First-principles data

Task: estimate the r2SCAN with semicore states result for an O atom (bonded to 4 Zn at 1.93 to 2.03 Å) in amorphous In-Zn mixed oxide with a molar In-to-Zn ratio of 1:3 (quenched structure 6, no defects) (remark: such values missed their lab check; a learned potential made the glass).
Answer: quadrupole coupling C_Q of ¹⁷O -1.97 MHz

Q: What does LAK on r2SCAN geometries give for an O atom (bonded to 3 In at 2.08 to 2.17 Å) in non-crystalline In–Ga–Zn oxide with [In]:[Ga]:[Zn] = 3:1:1 (quenched structure 5, no defects) (remark: such values missed their lab check; a learned potential made the glass)?
A: The quadrupole coupling C_Q of ¹⁷O is 4.55 MHz.

Q: What does r2SCAN give for an O atom (bonded to 3 In; 3.31 Å from the defect) (the higher in coupling of 2 such) at interstitial H (charge +1; as a hydroxyl; nearest metals In at 2.7 Å, In at 2.7 Å, In at 2.7 Å, In at 3.2 Å and In at 3.8 Å) in amorphous In₂O₃ (a-In₂O₃) (remark: such values missed their lab check; a learned potential made the glass; the structure isn't a minimum in HSE06)?
A: The quadrupole coupling C_Q of ¹⁷O is 4.99 MHz and the field-gradient asymmetry η is 0.13.

Task: estimate the HSE06 on r2SCAN geometries result for an O atom (bonded to 3 Ga; 3.46 Å from the defect) (the lower in coupling of 2 such) at an O vacancy (charge +2; the missing O was bonded to 3 Ga; nearest metals Ga at 1.6 Å, Ga at 2.0 Å, Ga at 2.1 Å, Ga at 3.6 Å and Ga at 3.6 Å) in amorphous Ga₂O₃ (a-Ga₂O₃) (remark: such values missed their lab check; a learned potential made the glass; includes a lasting rearrangement of the glass).
Answer: quadrupole coupling C_Q of ¹⁷O 6.22 MHz

Task: estimate the LAK on r2SCAN geometries result for an O atom (bonded to 3 In and 1 Ga; 3.03 Å from the defect) at an O vacancy holding two H (charge +2; as one H on metal and a hydroxyl; the missing O was bonded to 2 In and 2 Ga; nearest metals Ga at 1.8 Å, Ga at 1.9 Å, In at 2.7 Å, In at 3.2 Å and Ga at 3.5 Å) in amorphous In-Ga mixed oxide with a molar In-to-Ga ratio of 2:1 (remark: such values missed their lab check; a learned potential made the glass; includes a lasting rearrangement of the glass).
Answer: quadrupole coupling C_Q of ¹⁷O 1.36 MHz

Q: What does HSE06 on r2SCAN geometries give for an O atom (bonded to 3 Ga; 3.49 Å from the defect) at an O vacancy holding two H (charge 0; as two H on metals; the missing O was bonded to 1 In, 2 Ga and 1 Zn; nearest metals Ga at 2.0 Å, Ga at 2.2 Å, In at 2.3 Å, Zn at 2.8 Å and Ga at 3.4 Å) in amorphous In-Ga-Zn oxide (In:Ga:Zn = 2:3:1) (remark: such values missed their lab check; a learned potential made the glass)?
A: The quadrupole coupling C_Q of ¹⁷O is 4.90 MHz.

Q: What does HSE06 on r2SCAN geometries give for an O atom (bonded to 4 Zn; 3.97 Å from the defect) at an O vacancy with one H 3.6 Å away (charge -1; as H on metal; the missing O was bonded to 2 In and 2 Zn; the metals nearest to the vacant site are In at 1.8 Å, In at 2.1 Å, Zn at 2.3 Å, Zn at 2.4 Å and In at 3.5 Å) in non-crystalline In–Ga–Zn oxide with [In]:[Ga]:[Zn] = 1:1:4 (remark: such values missed their lab check; a learned potential made the glass; it may ionize in a larger cell; metals trap two of the electrons, and in HSE06 such forms are almost never as stable as charge +1)?
A: The quadrupole coupling C_Q of ¹⁷O is 2.17 MHz.

Task: estimate the LAK on r2SCAN geometries result for an O atom (neighbours Zn at 1.97 Å (which has 4 O), Ga at 1.99 Å (4 O), Zn at 2.02 Å (4 O), Zn at 2.03 Å (4 O); 3.78 Å from the defect) at an O vacancy with one H 4.0 Å away (charge -1; as H on metal; the missing O was bonded to 1 Ga and 2 Zn; the metals nearest to the vacant site are Zn at 1.4 Å, Zn at 1.7 Å, Ga at 2.1 Å, Ga at 3.1 Å and Zn at 3.2 Å) in amorphous Ga-Zn mixed oxide with a molar Ga-to-Zn ratio of 1:2 (remark: such values missed their lab check; a learned potential made the glass; metals trap two of the electrons, and in HSE06 such forms are almost never as stable as charge +1).
Answer: quadrupole coupling C_Q of ¹⁷O 2.02 MHz and field-gradient asymmetry η 0.71

Q: What does LAK on r2SCAN geometries give for an O atom (bonded to 2 In and 1 Ga; 3.76 Å from the defect) at interstitial H (charge +1; as a hydroxyl; nearest metals Zn at 2.3 Å, In at 2.4 Å, In at 2.6 Å, In at 2.7 Å and In at 3.5 Å) in non-crystalline In–Ga–Zn oxide with [In]:[Ga]:[Zn] = 3:2:1 (remark: such values missed their lab check; a learned potential made the glass)?
A: The quadrupole coupling C_Q of ¹⁷O is 4.82 MHz.

Q: What does HSE06 on r2SCAN geometries give for an O atom (bonded to 2 In and 2 Zn; 3.45 Å from the defect) at interstitial H (charge +1; as a hydroxyl; nearest metals Zn at 2.2 Å, Zn at 2.5 Å, In at 2.6 Å, In at 2.6 Å and In at 2.8 Å) in amorphous In-Zn mixed oxide with a molar In-to-Zn ratio of 1:2 (remark: such values missed their lab check; a learned potential made the glass)?
A: The quadrupole coupling C_Q of ¹⁷O is 2.95 MHz.

Q: What does r2SCAN give for an O atom (bonded to 2 Ga; 3.90 Å from the defect) at an O vacancy holding one H (charge +1; as H on metal; the missing O was bonded to 4 Ga; nearest metals Ga at 1.9 Å, Ga at 2.1 Å, Ga at 2.5 Å, Ga at 2.7 Å and Ga at 3.0 Å) in amorphous In-Ga mixed oxide with a molar In-to-Ga ratio of 1:5 (remark: such values missed their lab check; a learned potential made the glass; the structure isn't a minimum in HSE06; includes a lasting rearrangement of the glass)?
A: The quadrupole coupling C_Q of ¹⁷O is 5.28 MHz and the field-gradient asymmetry η is 0.53.

Q: What does LAK on r2SCAN geometries give for an O atom (bonded to 1 In and 3 Zn; 3.97 Å from the defect) at an O vacancy holding one H (charge -1; as H on metal; the missing O was bonded to 2 In and 1 Zn; nearest metals In at 1.7 Å, Zn at 1.8 Å, In at 2.6 Å, Zn at 2.8 Å and In at 3.0 Å) in amorphous In-Zn mixed oxide with a molar In-to-Zn ratio of 1:5 (remark: such values missed their lab check; a learned potential made the glass; it may ionize in a larger cell; metals trap two of the electrons, and in HSE06 such forms are almost never as stable as charge +1)?
A: The quadrupole coupling C_Q of ¹⁷O is 2.33 MHz.

Task: estimate the LAK on r2SCAN geometries result for an O atom (bonded to 3 In and 1 Zn; to 4 In without the defect; 3.36 Å from the defect) at interstitial H (charge -1; as a hydroxyl; nearest metals In at 2.6 Å, In at 2.7 Å, In at 2.7 Å, In at 3.0 Å and In at 3.1 Å) in amorphous In-Zn oxide (In:Zn = 5:1) (remark: such values missed their lab check; a learned potential made the glass; it may ionize in a larger cell; metals trap two of the electrons, and in HSE06 such forms are almost never as stable as charge +1; includes a lasting rearrangement of the glass).
Answer: quadrupole coupling C_Q of ¹⁷O -1.65 MHz

Task: estimate the HSE06 on r2SCAN geometries result for an O atom (bonded to 2 Ga and 1 Zn; 3.39 Å from the defect) at interstitial H (charge -1; as a hydroxyl; nearest metals Ga at 2.4 Å, Zn at 2.4 Å, Zn at 2.5 Å, Ga at 3.0 Å and Ga at 3.4 Å) in amorphous Ga-Zn mixed oxide with a molar Ga-to-Zn ratio of 2:1 (remark: such values missed their lab check; a learned potential made the glass; metals trap two of the electrons; includes a lasting rearrangement of the glass).
Answer: quadrupole coupling C_Q of ¹⁷O 5.43 MHz

Task: estimate the HSE06 on r2SCAN geometries result for an O atom (bonded to 2 Ga and 1 Zn; 3.16 Å from the defect) at interstitial H (charge -1; as a hydroxyl; nearest metals Zn at 2.5 Å, Zn at 2.6 Å, Zn at 3.0 Å, Ga at 3.0 Å and Zn at 3.2 Å) in amorphous Ga-Zn mixed oxide with a molar Ga-to-Zn ratio of 1:1 (remark: such values missed their lab check; a learned potential made the glass; metals trap two of the electrons).
Answer: quadrupole coupling C_Q of ¹⁷O 6.08 MHz

Q: What does LAK on r2SCAN geometries give for an O atom (bonded to 1 In and 2 Ga; 2.67 Å from the defect) at an O vacancy holding one H (charge +1; as H on metal; the missing O was bonded to 1 In and 2 Ga; nearest metals Ga at 2.0 Å, In at 2.1 Å, Ga at 2.2 Å, Ga at 3.1 Å and In at 3.6 Å) in non-crystalline In–Ga–Zn oxide with [In]:[Ga]:[Zn] = 1:4:1 (remark: such values missed their lab check; a learned potential made the glass)?
A: The quadrupole coupling C_Q of ¹⁷O is 4.52 MHz.

Task: estimate the HSE06 on r2SCAN geometries result for an O atom (bonded to 2 In and 1 Ga; 2.44 Å from the defect) at interstitial H (charge +1; as a hydroxyl; nearest metals In at 2.5 Å, In at 2.6 Å, In at 2.7 Å, Ga at 2.8 Å and Ga at 2.8 Å) in amorphous In-Ga mixed oxide with a molar In-to-Ga ratio of 1:1 (remark: such values missed their lab check; a learned potential made the glass; includes a lasting rearrangement of the glass).
Answer: quadrupole coupling C_Q of ¹⁷O 4.23 MHz

Task: estimate the LAK on r2SCAN geometries result for an O atom (bonded to 3 In and 1 Ga at 1.89 to 2.51 Å) in amorphous In-Ga-Zn oxide (In:Ga:Zn = 10:1:1) (defect-free, quenched sample 5) (remark: such values missed their lab check; a learned potential made the glass).
Answer: quadrupole coupling C_Q of ¹⁷O -1.27 MHz

Q: What does LAK on r2SCAN geometries give for an O atom (bonded to 1 In, 1 Ga and 1 Zn; 1.81 Å from the defect) at interstitial H (charge -1; as a hydroxyl; nearest metals Zn at 2.6 Å, In at 2.7 Å, Ga at 2.8 Å, Zn at 2.8 Å and In at 2.8 Å) in amorphous In-Ga-Zn oxide (In:Ga:Zn = 5:1:6) (remark: such values missed their lab check; a learned potential made the glass; it may ionize in a larger cell; metals trap two of the electrons, and in HSE06 such forms are almost never as stable as charge +1)?
A: The quadrupole coupling C_Q of ¹⁷O is 3.62 MHz.

Q: What does r2SCAN give for an O atom (bonded to 1 Ga and 2 Zn; 2.79 Å from the defect) at an O vacancy holding one H (charge -1; as H on metal; the missing O was bonded to 3 Ga; nearest metals Ga at 1.6 Å, Ga at 2.1 Å, Ga at 2.2 Å, Zn at 3.2 Å and Ga at 3.6 Å) in amorphous Ga-Zn oxide (Ga:Zn = 5:1) (remark: such values missed their lab check; a learned potential made the glass; metals trap two of the electrons)?
A: The quadrupole coupling C_Q of ¹⁷O is 4.91 MHz and the field-gradient asymmetry η is 0.56.

Task: estimate the LAK on r2SCAN geometries result for an O atom (bonded to 3 In and 1 Zn; 3.79 Å from the defect) at interstitial H (charge -1; as a hydroxyl; nearest metals Ga at 2.3 Å, In at 2.6 Å, In at 2.8 Å, In at 2.8 Å and Ga at 3.0 Å) in amorphous In-Ga-Zn oxide (In:Ga:Zn = 3:1:2) (remark: such values missed their lab check; a learned potential made the glass; it may ionize in a larger cell; metals trap two of the electrons, and in HSE06 such forms are almost never as stable as charge +1).
Answer: quadrupole coupling C_Q of ¹⁷O -2.47 MHz

Q: What does r2SCAN with semicore states give for an O atom (bonded to 4 In at 2.06 to 2.36 Å) in non-crystalline In–Ga–Zn oxide with [In]:[Ga]:[Zn] = 5:1:3 (quenched structure 6, no defects) (remark: such values missed their lab check; a learned potential made the glass)?
A: The quadrupole coupling C_Q of ¹⁷O is 1.55 MHz.

Q: What does LAK on r2SCAN geometries give for an O atom (bonded to 1 Ga and 3 Zn; 2.96 Å from the defect) at an O vacancy (charge 0; the missing O was bonded to 1 Ga and 3 Zn; nearest metals Zn at 1.2 Å, Ga at 1.4 Å, Zn at 3.0 Å, Zn at 3.2 Å and Ga at 3.2 Å) in non-crystalline In–Ga–Zn oxide with [In]:[Ga]:[Zn] = 1:3:2 (remark: such values missed their lab check; a learned potential made the glass; includes a lasting rearrangement of the glass)?
A: The quadrupole coupling C_Q of ¹⁷O is 2.36 MHz.

Q: What does LAK on r2SCAN geometries give for an O atom (bonded to 2 In and 1 Zn; 3.59 Å from the defect) at an O vacancy with one H 2.5 Å away (charge -1; as H on metal; the missing O was bonded to 2 In and 2 Zn; the metals nearest to the vacant site are In at 1.7 Å, Zn at 1.8 Å, In at 2.1 Å, Zn at 2.3 Å and Ga at 3.4 Å) in amorphous InGaZnO4 of low density (5.24 g/cm³) (remark: such values missed their lab check; a learned potential made the glass; it may ionize in a larger cell; metals trap two of the electrons, and in HSE06 such forms are almost never as stable as charge +1)?
A: The quadrupole coupling C_Q of ¹⁷O is 4.30 MHz.

Task: estimate the LAK on r2SCAN geometries result for an O atom (bonded to 3 In; 3.55 Å from the defect) at an O vacancy holding one H (charge -1; as H on metal; the missing O was bonded to 3 In; nearest metals In at 1.7 Å, In at 1.9 Å, In at 2.2 Å, In at 3.3 Å and In at 3.7 Å) in amorphous In-Zn mixed oxide with a molar In-to-Zn ratio of 2:1 (remark: such values missed their lab check; a learned potential made the glass; it may ionize in a larger cell; metals trap two of the electrons, and in HSE06 such forms are almost never as stable as charge +1).
Answer: quadrupole coupling C_Q of ¹⁷O 4.76 MHz

Q: What does LAK on r2SCAN geometries give for an O atom (bonded to 1 In and 2 Ga; 3.25 Å from the defect) at an O vacancy holding one H (charge +1; as H on metal; the missing O was bonded to 3 In and 1 Ga; nearest metals Ga at 1.9 Å, In at 2.1 Å, In at 2.3 Å, In at 2.7 Å and In at 3.6 Å) in amorphous In-Ga oxide (In:Ga = 1:2) (remark: such values missed their lab check; a learned potential made the glass)?
A: The quadrupole coupling C_Q of ¹⁷O is 4.26 MHz.

Q: What does LAK on r2SCAN geometries give for an O atom (bonded to 2 In and 1 Zn; 3.93 Å from the defect) at an O vacancy with one H 4.2 Å away (charge -1; as H on metal; the missing O was bonded to 1 In and 2 Ga; the metals nearest to the vacant site are Zn at 1.7 Å, In at 1.8 Å, In at 2.3 Å, In at 2.4 Å and Ga at 3.5 Å) in amorphous In-Ga-Zn oxide (In:Ga:Zn = 4:1:1) (remark: such values missed their lab check; a learned potential made the glass; metals trap two of the electrons, and in HSE06 such forms are almost never as stable as charge +1)?
A: The quadrupole coupling C_Q of ¹⁷O is 4.63 MHz.

Q: What does HSE06 on r2SCAN geometries give for an O atom (bonded to 2 In and 2 Zn; 3.64 Å from the defect) at interstitial H (charge -1; as a hydroxyl; nearest metals Zn at 2.3 Å, In at 2.5 Å, Zn at 2.5 Å, Zn at 2.7 Å and In at 3.0 Å) in amorphous In-Zn mixed oxide with a molar In-to-Zn ratio of 1:1 (remark: such values missed their lab check; a learned potential made the glass; it may ionize in a larger cell; metals trap two of the electrons, and in HSE06 such forms are almost never as stable as charge +1; includes a lasting rearrangement of the glass)?
A: The quadrupole coupling C_Q of ¹⁷O is -1.05 MHz.

Q: What does HSE06 on r2SCAN geometries give for an O atom (bonded to 1 In and 2 Ga; to 2 In and 1 Ga without the defect; 2.36 Å from the defect) at an O vacancy (charge +2; the missing O was bonded to 2 In and 1 Ga; nearest metals In at 2.3 Å, Ga at 2.3 Å, In at 2.4 Å, Ga at 3.2 Å and In at 3.4 Å) in amorphous In-Ga oxide (In:Ga = 3:1) (remark: such values missed their lab check; a learned potential made the glass; includes a lasting rearrangement of the glass)?
A: The quadrupole coupling C_Q of ¹⁷O is 5.83 MHz.

Task: estimate the LAK on r2SCAN geometries result for an O atom (bonded to 1 In, 1 Ga and 2 Zn at 1.88 to 2.37 Å) in non-crystalline In–Ga–Zn oxide with [In]:[Ga]:[Zn] = 1:2:1 (quenched structure 5, no defects) (remark: such values missed their lab check; a learned potential made the glass).
Answer: quadrupole coupling C_Q of ¹⁷O -2.41 MHz